Zn3FeSe3S (Pmm2); r2SCAN meta-GGA; ρ_calc 4.94 g cm⁻³; formation energy with respect to competing phases 40 meV atom⁻¹; cohesive energy 3.19 eV/atom